{"formula": "interstitial gallium near the interface between amorphous SiO₂ and amorphous InGaZnO₄ in model 2", "case": "2.3 Å into the amorphous SiO2 from interface 2, bonded to 5 O at charge +3, bonded to 1 O at charge +1, Fermi level at the VBM of amorphous InGaZnO4, against α-Ga", "xc": "HSE06", "remark": "one site in one model; not converged with the cell's size; an unsure charge correction; its depth differs with its charge; a hybrid's energy for a metal is a doubtful reference; not checked against measurements", "E^f (q = +3) [eV]": -7.91}
{"formula": "β-Ga₂O₃", "sg": "C2/m", "case": "Ca dopant on a Ga site paired with a Ti dopant on a Ga site, in its lowest form at each charge", "xc": "HSE06", "remark": "not checked against measurements", "algebraically smallest eigenvalue of P_ij, the elastic dipole tensor, in the 0 charge state (positive if the crystal expands) [eV]": 12.6, "intermediate eigenvalue of the elastic dipole tensor in charge state 0 (positive for lattice expansion) [eV]": 14.8, "elastic dipole tensor, max. principal value (q = 0, > 0 for expansion) [eV]": 17.6}
{"formula": "Si3N4 on the polar faces of Al0.25Ga0.75N", "case": "Si atom (bonded to 2 N at 1.79 to 1.82 Å, 1 Si at 2.33 Å and 1 Ga at 2.40 Å; 1.1 Å from the defect's centre; 1.6 Å into the amorphous Si3N4 from the interface at the metal face (0001) of Al0.25Ga0.75N) at an N vacancy (charge -1; 1.2 Å into the amorphous Si3N4 from the interface at the metal face (0001) of Al0.25Ga0.75N) in a stack", "xc": "r2SCAN ΔSCF on HSE06 geometries", "remark": "atoms' shifts narrowly missed their lab check; one small model of the interface; the frozen core made Si's shifts 12% too large in test molecules", "ΔBE(Si 2p) vs. the interior mean of defect-free amorphous Si₃N₄ [eV]": -2.15}
{"formula": "gallium zinc oxide (amorphous, 1 Ga per 2 Zn)", "case": "Zn atom (bonded to 4 O; 2.20 Å from the defect) at an O vacancy (charge +2; the missing O was bonded to 4 Zn; nearest metals Zn at 2.2 Å, Zn at 2.6 Å, Zn at 2.8 Å, Ga at 3.1 Å and Zn at 3.3 Å)", "xc": "HSE06 on r2SCAN geometries", "remark": "such values missed their lab check; a learned potential made the glass; includes a lasting rearrangement of the glass", "C_Q (e²qQ/h) of ⁶⁷Zn [MHz]": -22.3}
{"formula": "c-Si", "case": "substitutional Pt dopant paired with a Na interstitial, in its lowest form at each charge", "xc": "HSE06", "remark": "the spin is unsure", "trap level E_t − E_v (+1/0) [eV]": 0.54, "pressure derivative of the (+1/0) level position above the valence-band maximum [meV/GPa]": 0, "linear pressure coefficient of E_CBM − ε(+1/0) [meV/GPa]": -18}
{"formula": "bare monoclinic HfO2(-111)", "case": "Cl atom (bonded to 2 Hf of the surface) of reacted SiMeCl3 (split into CH3Cl2Si (on Hf and O) and Cl (on Hf)), coverage 0.76 per nm²", "xc": "r2SCAN+rVV10", "remark": "other products may be lower", "distance from Cl to the nearest surface Hf atom [angstrom]": 2.61, "longest Cl–Hf(surf) bond length [angstrom]": 2.92, "height above the topmost non-hydrogen atom of the adsorbate-free surface [angstrom]": 0.9}
{"formula": "wurtzite AlN", "sg": "P63mc", "case": "Li on Al's site next to S on N's site, charge +1, spin 1, about Cs symmetry, nucleus: Al with 4 N at 1.87 to 1.89 Å, 1.89 Å from the atom with the most spin, mean of 4 alike", "xc": "r2SCAN on HSE06 geometries", "remark": "the isotropic part lacks core polarization", "a_iso(²⁷Al) [MHz]": -13.9, "axial part b of the aluminum-27 hyperfine interaction (A∥ = A_iso + 2b) [MHz]": 0.32}
{"formula": "initially bare TiN(100), then modified (added H: 8.4 per nm²)", "case": "recoil ejection of NH3 from the surface, kick along the outward normal to the group NH3 as a whole, which has 1 N-Ti bond to the surface and whose N lies 0.65 Å below the highest atom, 0.71 nm² cell at 0 K, one trajectory after a recoil of 1.492 eV", "xc": "r2SCAN molecular dynamics", "remark": "may be off, as the trajectory didn't conserve energy well", "maximum substrate atom displacement at the moment of NH₃ escape [angstrom]": 0.27}
{"formula": "(110)-oriented molybdenum with 7.2 × 10¹⁴ nitrogen atoms/cm² added to its bare surface", "case": "recoil ejection of N from the surface, kick along the outward normal to the N atom, which has 3 N-Mo bonds to the surface and is outermost, 0.84 nm² cell at 0 K, one trajectory after a recoil of 6.784 eV", "xc": "r2SCAN molecular dynamics", "attractive force drawing N back to the surface after 5.86 fs [eV/Å]": 6.09, "attractive force drawing N back to the surface after 13.96 fs [eV/Å]": 3.59, "attractive force drawing N back to the surface after 27.21 fs [eV/Å]": 1.15, "attractive force drawing N back to the surface after 44.06 fs [eV/Å]": 0.44, "attractive force drawing N back to the surface after 69.32 fs [eV/Å]": 0.12}
{"formula": "SiCl₄* → SiCl₃* + Cl* on Si-terminated PtSi(011) (b < a < c) with 10.1 Pt nm⁻² preadsorbed", "case": "1.58 nm² cell", "xc": "harmonic transition-state theory on r2SCAN+rVV10//rev-vdW-DF2", "remark": "the same calculation in rev-vdW-DF2 missed its lab check on clean surfaces' barriers; the surface itself rearranges; an adsorbed state may be short-lived", "log10 of the reverse rate constant in s⁻¹ at 300 °C, per site at unit coverages": -8.1}
{"formula": "a-SiO₂ (free OH areal density 1.4 nm⁻²)", "case": "one impact of a neutral 25 eV Xe atom, incident along the normal, on a line that passes 0.34 Å from O 0.6 Å below the top and 1.46 Å from Si 1.2 Å below the top, slab at 0 K, at the moment of the greatest force on the projectile", "xc": "r2SCAN+rVV10 on r2SCAN geometries", "remark": "not checked against measurements; one trajectory, not a mean; a learned potential made the glass", "E_pot relative to the resting slab plus the isolated projectile [eV]": 4.92}
{"formula": "saddle point for the gas-phase MoO₂Br₂ + H₂S → MoO(OH)(SH)Br₂ addition", "case": "singlet path", "xc": "ωB97X-D3(BJ)", "breaking hydrogen–sulfur bond distance [angstrom]": 1.63, "Mayer bond order of the scissile hydrogen–sulfur bond": 0.51, "forming Mo–S bond length [angstrom]": 2.59, "Mayer's bond order for the nascent molybdenum-sulfur bond": 0.78, "forming H–O bond length [angstrom]": 1.22, "Mayer's bond order for the nascent hydrogen-oxygen bond": 0.42}
{"formula": "amorphous In-Ga-Zn oxide (In:Ga:Zn = 1:4:1)", "case": "Ga atom (bonded to 5 O; 3.28 Å from the defect) at interstitial H (charge -1; as H on metal; nearest metals Ga at 1.7 Å, Zn at 1.9 Å, Ga at 2.5 Å, Ga at 2.6 Å and Ga at 3.2 Å)", "xc": "LAK on r2SCAN geometries", "remark": "such values missed their lab check; a learned potential made the glass; usually not the lowest form at this charge", "NQCC C_Q for Ga-71 [MHz]": -16.1}
{"formula": "RhCl(PF₃)* fragmentation step giving RhCl* + PF₃* on an Rh(100) slab", "xc": "RPBE//rev-vdW-DF2", "remark": "this method puts whole depositions too far uphill", "reaction energy relative to isolated adsorbed species, without coadsorbate interactions [eV]": -0.28}
{"formula": "Ba/W co-substituted Pca2₁ HfO₂ (Ba on 3.12% of cation sites, W on 3.12% of cation sites)", "case": "stress-free, one quasi-random Hf30BaWO64 cell", "xc": "PBEsol", "remark": "not checked against measurements", "Hill average of the bulk modulus, K_H [GPa]": 197, "G_VRH [GPa]": 102}
{"formula": "otherwise clean 2×1 surface of fully strained Si₀.₅Ge₀.₅(001) on Si, in-plane strain −2.0%", "case": "reaction PH* → P* + H* (decomposition of an adsorbed fragment; the group's H moves to a surface Si atom that is two bonds from its site) bridging the two atoms of one dimer (Si and Si), 2.36 nm² cell", "xc": "RPBE//r2SCAN+rVV10", "remark": "r2SCAN+rVV10 missed its lab check on barriers; one random arrangement of the alloy", "reaction barrier [eV]": 0.81, "reverse barrier height E_b,rev [eV]": 0.72}
{"formula": "a single Rh adatom on monolayer MoTe2", "xc": "r2SCAN+rVV10", "remark": "this method missed its lab check on metal adatoms", "adatom adsorption energy E_ads (gas-phase atom as zero, negative if bound) [eV]": -3.065}
{"formula": "HF₂⁻-mediated cleavage of the Si-O bond of Si(OH)F₂-OH in water", "case": "3 further explicit waters, etchant at 1 mol/L, associative path", "xc": "r2SCAN-D4/SMD//B3LYP-D4", "remark": "this method missed its lab check", "ΔG_RC relative to isolated reactants (T = 25 °C) [kJ mol⁻¹]": -8.7, "TS2 free energy vs. free reactants (2 H transfers, 25 °C) [kJ mol⁻¹]": 7.2, "relative free energy at 25 °C of the adduct formed as the second intermediate, with the sum of the isolated reactants set to zero [kJ mol⁻¹]": 1.3, "Gibbs free energy of the third intermediate (adduct) relative to the separated reactants at 25 °C [kJ mol⁻¹]": 1.6}
{"formula": "amorphous oxide with a metal composition of In:Ga:Zn = 5:1:3", "case": "O atom (bonded to 3 In; 3.19 Å from the defect) at an O vacancy holding two H (charge 0; as two H on metals; the missing O was bonded to 2 In, 1 Ga and 1 Zn; nearest metals Zn at 2.1 Å, Ga at 2.1 Å, In at 2.2 Å, In at 2.3 Å and In at 3.4 Å)", "xc": "r2SCAN", "remark": "not checked against measurements; a learned potential made the glass; with the core hole its sign may differ", "O 1s BE shift (initial state only) vs. mean O BE of the defect-free film [eV]": -0.19, "initial-state oxygen 1s core-electron binding energy minus that of the same atom without the defect [eV]": -0.07}
{"formula": "the reaction Si3H8* → SiH3SiH2SiH2* + H* on Ni/Si-terminated NiSi(111) precovered with 1.9 acac per nm²", "case": "1.54 nm² cell, acac: acetylacetonate", "xc": "harmonic transition-state theory on rev-vdW-DF2", "remark": "this method missed its lab check on clean surfaces' barriers", "log10 of the reverse rate constant in s⁻¹ at 300 °C, per site at unit coverages": 1.1, "log10 of the probability of reaction per impinging gas molecule at 300 °C, provided the layer does not block it": -2.8}
{"formula": "bulk diffusion of H in Ru", "xc": "r2SCAN+rVV10", "remark": "the same calculation in r2SCAN missed its lab check", "activation energy for interstitial H migration [eV]": 0.54}
{"formula": "amorphous In-Ga-Zn oxide (In:Ga:Zn = 1:3:6)", "case": "O atom (bonded to 1 In, 1 Ga and 2 Zn; to 1 In, 1 Ga and 1 Zn without the defect; 2.98 Å from the defect) at an O vacancy (charge +2; the missing O was bonded to 1 Ga and 2 Zn; nearest metals Zn at 2.3 Å, Zn at 2.4 Å, Zn at 2.9 Å, Ga at 3.0 Å and Ga at 3.1 Å)", "xc": "HSE06 on r2SCAN geometries", "remark": "such values missed their lab check; a learned potential made the glass; includes a lasting rearrangement of the glass; the sign means little, as η is near 1", "¹⁷O C_Q [MHz]": 3.48}
{"formula": "process NH₂OH + GeH(SiH₃)₃ → Ge(ONH₂)(SiH₃)₃ + H₂ in the aqueous phase", "case": "undissociated molecules at 1 mol/L in pure water, no explicit solvent", "xc": "PBE0-D3(BJ)/SMD//B3LYP-D4", "remark": "checked against only a few measurements", "Gibbs free energy of reaction at 25 °C [kJ mol⁻¹]": 27.9}
{"formula": "reaction Si2H6* → SiH3SiH2* + H* on Si-terminated IrSi(011) (axes b < a < c) precovered with 4.4 PF3 per nm²", "case": "1.57 nm² cell", "xc": "optB88-vdW//rev-vdW-DF2", "remark": "not checked against measurements; the surface itself rearranges; a bond is so stretched that an adsorbate may be little more than its pieces", "reaction energy relative to isolated adsorbed species, without coadsorbate interactions [eV]": -0.29}